the Co2Sn4Zn(10-11) surface (space group R-3m) (3.6 Å thick layer) was studied in HSE06 (remark: doubtful: it includes the strain energy of another functional's geometry), where its surface energy equals 0.93 J/m2.